Calculated properties

Crystal  Symmetry  Case  Functional  Remark  Result
Bi3CdN  Pm-3m  -  DFT-HSE06  -  DOS within ~0.2 eV of EF 0.538 states/eV per atom
InCu6Cd  P-6m2  -  DFT-PBEsol  doubtful  DOS within ~0.2 eV of EF 0.314 states/eV per atom
vanadium aluminum carbide MAX phase  -  (10-10) plane strained biaxially by -1%  HISS  -  DOS within ~0.2 eV of EF 0.393 states/eV per atom; ΔE vs. the undeformed cell 2.451 meV atom⁻¹; mean biaxial stress (tension positive) -3.866 GPa
Ti2HfNbC4  P4mm  on the lattice of Ti2TaNbC4  OFR2  -  DOS within ~0.2 eV of EF 0.238 states/eV per atom
Ti2InN  R3m  -  AM05  -  DOS within ~0.2 eV of EF 0.570 states/eV per atom; average band velocity magnitude at EF 2.647 10⁵ m/s; energy difference ΔE with respect to the P63/mmc phase 23.24 meV atom⁻¹
Ag2EuSi2  I4/mmm  -  optPBE-vdW  -  DOS within ~0.2 eV of EF 1.343 states/eV per atom; spin polarisation in the vicinity of the Fermi level 78.58 %; highest spin magnetic moment among all atomic sites 6.491 μ_B
ZrAl3-type Pd3In  I4/mmm  +2% biaxial strain in the (100) plane, other dimensions held  DFT-PBEsol  doubtful: the average over energy may be far from the value at the Fermi level itself, and can even change the other way  DOS within ~0.2 eV of EF 0.496 states/eV per atom
AuMg2Ba  R3m  -  DFT-PBEsol  -  DOS within ~0.2 eV of EF 0.621 states/eV per atom; average band velocity magnitude at EF 4.963 10⁵ m/s; Hill shear modulus 13.56 GPa; polycrystalline Young's modulus (Hill) 35.65 GPa; C11 66.68 GPa; C12 34.05 GPa